DFT results

Crystal	Symmetry	Theory	Result
tetragonal ZnAgZr4	P4/mmm	r2SCAN	average Bader volume of Zr 19.1 Å^3; average Bader volume of Ag 24.5 Å^3; average Bader volume of Zn 21.2 Å^3
trigonal potassium lutetium double phosphate	P-3	HSE06	theoretical direct band gap 6.90 eV; theoretical band gap with SOC 6.84 eV
monoclinic Pa2TlNa3Te6	C2/m	r²SCAN+rVV10	Pa spin moment magnitude (with SOC) 0.94 μB
BaFeAsO	P4/nmm	r2SCAN	plasma energy ħω_p 1.79 eV; v_F,rms 1.89 ×10⁵ m/s; bulk resistivity × electron mean free path 35.4 ×10⁻¹⁶ Ω m²; smallest principal plasma frequency 0.16 eV; largest principal value of ω_p 2.19 eV; product of bulk resistivity and mean free path (ρ_0λ) along the optimal axis 23.7 ×10⁻¹⁶ Ω m²
monoclinic RuBaO4Br	C2/m	r2SCAN	E(VB) − E(VB−1) in the spin channel of the valence-band maximum 0.00 eV
RbSrCrF6	Imma	r²SCAN+U	average net Bader charge per Rb atom 0.93 e; average net Bader charge per Sr atom 1.73 e; average net Bader charge per Cr atom 2.05 e; average net Bader charge per F atom -0.78 e
Ti3Zn4	R-3	r2SCAN	ρλ along the worst axis 29.3 ×10⁻¹⁶ Ω m²
rhombohedral IrAuS2	R-3m	HSE06	theoretical direct band gap 2.50 eV; theoretical band gap with SOC 2.09 eV; theoretical spin-orbit-corrected direct band-gap energy 2.51 eV
orthorhombic Nb5Sc	Cmmm	r2SCAN	theoretical band gap 0.0 eV
double perovskite WCoCa2O6	-	r²SCAN+U	bulk modulus K 156 GPa
monoclinic MgSc5As6	C2/m	r2SCAN	color coordinate L* 67; a* (CIELAB colour) 3; CIELAB b* -2; CIELAB chroma 3
tetragonal Mn12Th	I-4m2	r2SCAN	average Bader volume of Th 23.8 Å^3; average Bader volume of Mn 15.6 Å^3